Formula; Symmetry; Case; Theory; Remark; Result
antipolar orthorhombic Pbca ZrO2 with a lutetium cation fraction of 6.25% and a compensating oxygen-vacancy concentration of 1.56% of O sites; -; coherent with the (001) plane of the polar phase at +2% biaxial strain, in its own most stable orientation, one SQS supercell (Zr30Lu2O63); HSE06 on r2SCAN+rVV10 geometries; not checked against measurements; calculated band gap (counting any defect levels) 4.96 eV
a shorted capacitor of polar (Pca21) ZrO2 (001) between Ti-ended TiN(111) electrodes; -; 8 cation planes thick, rock-salt TiN strained to fit the film, abrupt single-domain model, polarization counted from cubic fluorite, with 1 O removed for each outermost cation at its top interface, at the top electrode; spin-polarized r2SCAN+rVV10 on geometries relaxed without spin; "the same calculation in r2SCAN+rVV10 missed its lab check; a band edge is near the Fermi level in r2SCAN+rVV10, so carriers may spill into the film; electrons in the film probably pin an interface's barrier; includes any change in the interface's bonding"; change in the electron barrier on polarization switching (pointing away from the electrode minus toward it) 0.94 eV
TiI4-then-SiH3N(CH3)2 thermal ALD of TiSi2 on Si/Ti-terminated C54 TiSi2(131) (a < b < c); -; doses: 10 Pa for 2 s then 100 Pa for 10 s, with 5 s purges; a mean-field microkinetic model on RPBE//rev-vdW-DF2 (worse than guessing on published processes); "this model missed its lab check; saturation is unsure, as dense layers rebuild the surface; no growth of TiSi2; that may be false, as this functional puts deposition too far uphill"; "net Si growth per cycle (100 °C) 0.00 atoms/nm²; net Ti growth per cycle (100 °C) 0.00 atoms/nm²; net Si growth per cycle (200 °C) 0.00 atoms/nm²; net Ti growth per cycle (200 °C) 0.00 atoms/nm²"
amorphous In-Ga oxide (In:Ga = 1:2); -; "O atom (bonded to 2 In and 2 Ga; 2.88 Å from the defect) at an O vacancy holding two H (charge 0; as two H on metals; the missing O was bonded to 2 Ga; nearest metals Ga at 1.7 Å, Ga at 1.9 Å, Ga at 2.6 Å, In at 3.4 Å and In at 3.5 Å)"; r²SCAN; "such values missed their lab check; a learned potential made the glass; includes a lasting rearrangement of the glass; the sign means little, as η is near 1"; "quadrupole coupling C_Q of ¹⁷O -2.53 MHz; field-gradient asymmetry η 0.96"
the gas-phase dissociation Mg(EtCp)F → Mg(EtCp) + F; -; -; PBE0-D3(BJ)//ωB97X-D3(BJ); not checked against measurements; bond dissociation energy at 0 K 5.87 eV
F-covered Si(100) at 13.5 F atoms/nm², starting from the clean p(2×2) buckled-dimer surface; -; reaction 1/2 F2(g) → F(surface), 1.18 nm² surface cell; RPBE//r2SCAN+rVV10; "r2SCAN+rVV10 missed its lab check on metals; a rebuilt layer, which a real surface needn't reach"; "mean reaction energy (from zero up to this coverage) -4.05 eV; mean reaction energy (from 10.2 per nm² up to this coverage) -3.80 eV"
a-In–Ga–Zn–O with cation ratio In:Ga:Zn = 5:1:6; -; "O atom (bonded to 3 In and 1 Zn; 2.74 Å from the defect) at interstitial H (charge -1; as a hydroxyl; nearest metals Zn at 2.6 Å, In at 2.7 Å, Ga at 2.8 Å, In at 2.9 Å and In at 2.9 Å)"; r²SCAN; "such values missed their lab check; a learned potential made the glass; it may ionize in a larger cell; metals trap two of the electrons, and in HSE06 such forms are almost never as stable as charge +1"; "quadrupole coupling C_Q of ¹⁷O -3.24 MHz; field-gradient asymmetry η 0.55"
Ru; P63/mmc; C-O pair (interstitial C and interstitial O), 96-site supercell; r²SCAN; "not checked against measurements; may not be converged with the cell's size"; binding energy (of the most stable configuration found, positive if they attract) 0.021 eV
I adatom on Ta-precovered, Si-terminated TaSi2(10-12) (17.7 Ta/nm²); -; surface cell area 1.53 nm²; rev-vdW-DF2; "the surface itself rearranges; the layer has a lower arrangement that the search missed"; "net Bader charge on the adsorbate -0.56 e; work function change on adsorption -0.17 eV; highest harmonic wavenumber of the adsorbate 111 cm-1"
transition state of the gas-phase addition Mo((CH3)3CN)2Cl2 + NH3 → Mo((CH3)3CNH)((CH3)3CN)(NH2)Cl2; -; singlet PES; ωB97X-D3(BJ); -; "H-N distance (breaking bond) 1.46 Å; H-N Mayer bond order (breaking bond) 0.34; Mo-N distance (forming bond) 2.21 Å; Mo-N Mayer bond order (forming bond) 0.65; H-N distance (forming bond) 1.20 Å; H-N Mayer bond order (forming bond) 0.51"
CO on AlN(10-10) with full NH2 coverage of the top Al atoms and full H coverage of the top N atoms (one per atom); -; 1.08 intact molecules per nm²; rev-vdW-DF2//r2SCAN+rVV10; not checked against measurements; adsorption energy (negative if bound) -0.15 eV
GaAlAs2 (P-4m2) with C on 3.12% of the As sites (6.8×10²⁰ cm⁻³); -; ordered alloy, periodic array of neutral dopants, at the undoped r2SCAN lattice, no spin-orbit coupling; r²SCAN; the same calculation in HSE06 missed its lab check; "rise of the absorption edge (undoped host with as many holes in rigid bands) 0.266 eV; optical effective mass (undoped host with as many holes in rigid bands) 0.484 m_e; unscreened plasma energy (undoped host with as many holes in rigid bands) 1.40 eV"
Ti–O bond cleavage by HF in the titanium silicate cluster model TiF3-OSi(OH)3 in aqueous solution; -; explicit solvation by 3 further H2O, 1 mol dm⁻³ etchant, mechanism in which the metal first coordinates the new ligand; PBE0-D3(BJ)/SMD//B3LYP-D4; "this method missed its lab check; the change with temperature is unreliable; the metal has fewer neighbors than in many solids, so may react far more easily than its film; the metal may hold too few waters; ωB97M-V's barriers on metals are below measured ones; forms with a further bridge, which can be much lower, were left out"; log10 of the Eyring rate per bond in s⁻¹ (80 °C, 1 mol/L of etchant) 7.8
S-doped 3C-SiC (F-43m) with 3.12% of the C sites substituted (1.5×10²¹ cm⁻³); -; without spin-orbit coupling, periodic arrangement of neutral dopant atoms, undoped bulk r2SCAN cell dimensions; LAK on r2SCAN geometries; "the same calculation in HSE06 missed its lab check; the Fermi level is uncertain"; Fermi level above the valence band edge 2.727 eV
amorphous In-Ga-Zn oxide (In:Ga:Zn = 3:1:1); -; "O atom (bonded to 3 In and 1 Zn; 3.04 Å from the defect) at interstitial H (charge -1; as a hydroxyl; nearest metals Zn at 2.3 Å, In at 2.5 Å, Zn at 2.5 Å, In at 2.7 Å and In at 3.0 Å)"; r²SCAN; "not checked against measurements; a learned potential made the glass; metals trap two of the electrons, and in HSE06 such forms are almost never as stable as charge +1; without the cell's charged background, about 0.2 eV higher per unit of positive charge; with the core hole its sign may differ"; "initial-state O 1s binding-energy shift (relative to its element's mean in the defect-free film) 0.23 eV; initial-state O 1s binding-energy shift (relative to the same atom without the defect) 0.01 eV"
α-AlF3 (11-20); -; ligand transfer F* + Hacac → acac* + HF, which hands acac to a top Al atom (originally bonded to 5 F), 1.39 nm² surface cell; r2SCAN+rVV10; "not checked against measurements; the product has a lower form"; "reaction energy (from the separated reactants to the separated products) -0.89 eV; desorption energy of the gaseous product 1.64 eV"
formation of CH3CH(CH3)O* and an adsorbed silicon atom from SiOCH(CH3)2* on silicon/titanium-terminated Ti5Si3(0001); -; -; harmonic transition-state theory on r2SCAN+rVV10//rev-vdW-DF2; "the same calculation in rev-vdW-DF2 missed its lab check on barriers; run without spin, with rev-vdW-DF2's change with spin added; the program warned about an electronic state"; "log10 of the forward rate constant in s⁻¹ (200 °C) 8.5; log10 of the forward rate constant in s⁻¹ (300 °C) 9.3; log10 of the forward rate constant in s⁻¹ (400 °C) 9.8; log10 of the backward rate constant in s⁻¹ (300 °C, per site at unit coverages) -2.9"
CCF2/Ir(100) adsorption system; -; -; r2SCAN+rVV10//rev-vdW-DF2; the same calculation in rev-vdW-DF2 missed its lab check; formation energy (against CH4(g), HF(g) and H2(g)) 2.97 eV
a-In–Ga–Zn–O with cation ratio In:Ga:Zn = 1:1:2; -; "O atom (bonded to 2 In and 1 Zn; 3.21 Å from the defect) at an O vacancy with one H 3.1 Å away (charge -1; as H on metal; the missing O was bonded to 1 In, 1 Ga and 2 Zn; the metals nearest to the vacant site are In at 1.7 Å, In at 2.1 Å, Zn at 2.2 Å, Ga at 2.7 Å and Zn at 3.2 Å)"; r²SCAN; "not checked against measurements; a learned potential made the glass; metals trap two of the electrons, and in HSE06 such forms are almost never as stable as charge +1; includes a lasting rearrangement of the glass; without the cell's charged background, about 0.2 eV higher per unit of positive charge; with the core hole its sign may differ"; "initial-state O 1s binding-energy shift (relative to its element's mean in the defect-free film) -0.18 eV; initial-state O 1s binding-energy shift (relative to the same atom without the defect) -0.17 eV"
a-In–Ga–Zn–O with cation ratio In:Ga:Zn = 3:1:2; -; "In atom (bonded to 6 O; 3.85 Å from the defect) at an O vacancy holding one H (charge -1; as H on metal; the missing O was bonded to 1 In and 2 Zn; nearest metals Zn at 1.8 Å, Zn at 2.0 Å, In at 2.1 Å, In at 3.3 Å and Ga at 3.4 Å)"; HSE06 on r2SCAN geometries; "such values missed their lab check, which had only other elements; a learned potential made the glass; it may ionize in a larger cell; metals trap two of the electrons, and in HSE06 such forms are almost never as stable as charge +1"; quadrupole coupling C_Q of ¹¹⁵In -203 MHz
interstitial H in amorphous In-Sn-Zn oxide (In:Sn:Zn = 4:1:1); -; 150-atom sample no. 4; r2SCAN + transition-state theory; "a learned potential made the glass; the activation energy is too high, to judge by measurements on In-Ga-Zn oxides"; "log10 of the defect's diffusivity in cm²/s (charge +1, at 100 °C) -17.0; log10 of the defect's diffusivity in cm²/s (charge +1, at 200 °C) -13.6; log10 of the defect's diffusivity in cm²/s (charge +1, at 300 °C) -11.4; log10 of the defect's diffusivity in cm²/s (charge +1, at 400 °C) -9.9"
adsorbed Ni(CO)4 on Al-terminated Ni2Al3(10-11); -; -; detailed balance with unit sticking on rev-vdW-DF2; this method missed its lab check on binding energies; "log10 of the desorption rate constant in s⁻¹ (200 °C) -3.6; log10 of the desorption rate constant in s⁻¹ (300 °C) 0.4; log10 of the desorption rate constant in s⁻¹ (400 °C) 3.2"
amorphous GaZnO_x (Ga/Zn = 1/5); -; "Zn atom (bonded to 4 O; 3.83 Å from the defect) at interstitial H (charge -1; as H on metal; nearest metals Zn at 1.7 Å, Zn at 1.8 Å, Zn at 2.8 Å, Zn at 3.3 Å and Zn at 3.4 Å)"; HSE06 on r2SCAN geometries; "such values missed their lab check; a learned potential made the glass; usually not the lowest form at this charge; the sign means little, as η is near 1"; quadrupole coupling C_Q of ⁶⁷Zn -26.9 MHz
Nb_6 on single-layer MoSe2; -; unreacted with the surface; rev-vdW-DF2; the same calculation in r2SCAN+rVV10 missed its lab check; energy of the heaped or upright form less the flat-lying form -2.36 eV
adsorbed OH on the (100) surface of rhodium; -; surface cell area 1.16 nm²; rev-vdW-DF2; -; "work function (10.3 per nm²) 4.71 eV; mean Bader charge per adsorbate (10.3 per nm²) -0.42 e; work function (12.0 per nm²) 4.61 eV; mean Bader charge per adsorbate (12.0 per nm²) -0.41 e; work function (13.8 per nm²) 4.52 eV; mean Bader charge per adsorbate (13.8 per nm²) -0.41 e"
diffusion of the Si vacancy along the coincidence interface of Si-terminated CoSi2(111) with two sheets of graphene; -; cell matching 3:7, misorientation 10.9°, strain on graphene 0.1%/0.1%; RPBE+D4; "the same calculation in r2SCAN missed its lab check; an idealized interface; its electronic state is unsure; its dispersion energy is unsure"; segregation energy from the same defect in bulk CoSi2 (negative if bound) -0.98 eV
reaction Cu(hfac)(vtms)* → Cu(vtms)* + hfac* on Al-terminated θ-CuAl2(001) precovered with 1.6 CH3CH(CH2)CH3 per nm²; -; 1.83 nm² cell, hfac: hexafluoroacetylacetonate, vtms: vinyltrimethylsilane, SiC5H12; harmonic transition-state theory on rev-vdW-DF2; "this method missed its lab check on clean surfaces' barriers; the layer has a lower arrangement that the search missed; may be too fast, as any rise to the separated fragments isn't counted"; "log10 of the forward rate constant in s⁻¹ (200 °C) 10.3; log10 of the forward rate constant in s⁻¹ (300 °C) 10.7; log10 of the forward rate constant in s⁻¹ (400 °C) 11.0; log10 of the reaction probability per collision from the gas (300 °C, if the layer doesn't block it) 0.0"
Ta; Im-3m, No. 229; vacancy-trapped helium, 14-fold Ta-coordinated He, vacancy E_f included, He chemical potential set by He gas; r²SCAN; not checked against measurements; "solution energy (without zero-point energy) 4.95 eV; solution energy (with zero-point energy) 5.00 eV"
monoclinic ZrO2; -; complex formed by an O vacancy and Cl at the O position, charge +2, spin 1/2, on the O site with 3 Zr at a mean 2.09 Å and the O site with 3 Zr at a mean 2.09 Å, about C1 symmetry, nucleus: Cl with 4 Zr at 2.43 to 3.01 Å and 4 O at 2.70 to 2.77 Å, part of the defect, 3.88 Å from the atom with the most spin; DD-PBE0 on HSE06 geometries; -; "quadrupole coupling eQVzz/h of ³⁵Cl 13.5 MHz; net spin on the atom (in its Voronoi cell) 0.076 electrons"
wurtzite GaN; P63mc, No. 186; Mn at the Ga position, charge +1, spin 3/2, about Cs symmetry, nucleus: Ga with 4 N at 1.93 to 2.02 Å, 3.18 Å from the atom with the most spin; HSE; the isotropic part lacks core polarization; "principal ⁶⁹Ga hyperfine value (smallest in size) 18.7 MHz; principal ⁶⁹Ga hyperfine value (middle in size) 18.9 MHz; principal ⁶⁹Ga hyperfine value (largest in size) 21.8 MHz"
baddeleyite-type HfO2; -; complex formed by W at the Hf position and Sc at the Hf position, charge -1, spin 1, about C1 symmetry, nucleus: Sc with 7 O at 2.07 to 2.35 Å, part of the defect, 3.25 Å from the atom with the most spin; r2SCAN on HSE06 geometries; -; net spin on the atom (in its Voronoi cell) 0.004 electrons
AlN (P63mc) with Ge on 2.78% of the Al sites (1.3×10²¹ cm⁻³); -; periodic array of neutral dopants, at the undoped r2SCAN lattice, no spin-orbit coupling; LAK on r2SCAN geometries; not checked against measurements; "calculated mean energy of the minority-spin impurity band in the gap (above the valence band edge) 5.15 eV; calculated bottom of the minority-spin impurity band in the gap (above the valence band edge) 4.82 eV; calculated top of the minority-spin impurity band in the gap (above the valence band edge) 5.29 eV; filling of the minority-spin impurity band in the gap 0.0 %; share on Ge of the minority-spin impurity band in the gap 34 %; share on Ge's neighbors of the minority-spin impurity band in the gap 45 %"